DFT results

H_i in a-In-Ga-Zn-O (In:Ga:Zn = 4:2:3), q = -1, d(H–Zn) = 1.60 Å, d(H–Ga) = 1.77 Å, d_min(H···O) = 2.51 Å
functional: r2SCAN
remark: a learned potential made the glass; this method's wavenumbers just missed their lab check
highest harmonic wavenumber of H: 1732 1/cm
QTAIM charge of H: -0.43 e

interstitial H in amorphous In-Zn oxide (In:Zn = 5:1), charge -1, with H bonded to Zn at 1.70 Å, In at 1.90 Å, In at 2.26 Å, and 2.35 Å from the nearest O
functional: r2SCAN
remark: a learned potential made the glass; this method's wavenumbers just missed their lab check
highest harmonic wavenumber of H: 1428 1/cm
QTAIM charge of H: -0.45 e

a-In-Zn-O (In:Zn = 1:5) containing an H_i defect, q = -1, d(H–Zn) = 1.72 Å, 1.91 Å, d_min(H···O) = 2.48 Å
functional: r2SCAN
remark: a learned potential made the glass; this method's wavenumbers just missed their lab check
highest harmonic wavenumber of H: 1317 1/cm
QTAIM charge of H: -0.46 e

interstitial H in amorphous Ga-Zn oxide (Ga:Zn = 1:1), charge -1, with H bonded to Zn at 1.68 Å, Zn at 1.74 Å, and 2.74 Å from the nearest O
functional: r2SCAN
remark: a learned potential made the glass; this method's wavenumbers just missed their lab check
highest harmonic wavenumber of H: 1462 1/cm
QTAIM charge of H: -0.45 e

hydrogen-occupied oxygen vacancy (one H) in a-In-Ga-Zn-O, metal atomic ratio In:Ga:Zn = 2:1:1, q = +1, d(H–In) = 1.87 Å, 2.10 Å, d_min(H···O) = 2.67 Å
functional: r2SCAN
remark: a learned potential made the glass; this method's wavenumbers just missed their lab check
highest harmonic wavenumber of H: 1279 1/cm
QTAIM charge of H: -0.43 e

a-In-Zn-O (In:Zn = 1:1) containing an H_i defect, charge -1, with H bonded to Zn at 1.64 Å, In at 1.93 Å, Zn at 2.19 Å, and 2.57 Å from the nearest O
functional: r2SCAN
remark: a learned potential made the glass; this method's wavenumbers just missed their lab check
highest harmonic wavenumber of H: 1569 1/cm
QTAIM charge of H: -0.44 e

substitutional H on an O site (H_O) in amorphous InGaZnO4 quenched at 3 K/ps, q = -1, d(H–In) = 1.75 Å, d_min(H···O) = 2.41 Å
functional: r2SCAN
remark: a learned potential made the glass; this method's wavenumbers just missed their lab check
highest harmonic wavenumber of H: 1671 1/cm
QTAIM charge of H: -0.40 e

hydrogen-occupied oxygen vacancy (one H) in a-In-Ga-Zn-O, metal atomic ratio In:Ga:Zn = 5:1:6, q = -1, d(H–Zn) = 1.67 Å, d(H–In) = 1.84 Å, d_min(H···O) = 2.46 Å
functional: r2SCAN
remark: a learned potential made the glass; this method's wavenumbers just missed their lab check
highest harmonic wavenumber of H: 1725 1/cm
QTAIM charge of H: -0.46 e

H_O in a-GaZnO (Ga:Zn = 1:2), q = -1, d(H–Zn) = 1.62 Å, 1.82 Å, d_min(H···O) = 2.60 Å
functional: r2SCAN
remark: a learned potential made the glass; this method's wavenumbers just missed their lab check
highest harmonic wavenumber of H: 1559 1/cm
QTAIM charge of H: -0.46 e

H_i in a-In-Ga-Zn-O (In:Ga:Zn = 3:1:1), q = -1, d(H–In) = 1.87 Å, 1.91 Å, d_min(H···O) = 2.41 Å
functional: r2SCAN
remark: a learned potential made the glass; this method's wavenumbers just missed their lab check
highest harmonic wavenumber of H: 1436 1/cm
QTAIM charge of H: -0.44 e

hydrogen-occupied oxygen vacancy (one H) in a-In-Ga-Zn-O, metal atomic ratio In:Ga:Zn = 4:1:1, q = +1, d(H–In) = 1.84 Å, 2.00 Å, d_min(H···O) = 2.66 Å
functional: r2SCAN
remark: a learned potential made the glass; this method's wavenumbers just missed their lab check
highest harmonic wavenumber of H: 1398 1/cm
QTAIM charge of H: -0.42 e

a-Ga-Zn-O (Ga:Zn = 2:1) containing an H_i defect, q = -1, d(H–Ga) = 1.61 Å, d(H–Zn) = 2.11 Å, d_min(H···O) = 2.38 Å
functional: r2SCAN
remark: a learned potential made the glass; this method's wavenumbers just missed their lab check
highest harmonic wavenumber of H: 1704 1/cm
QTAIM charge of H: -0.46 e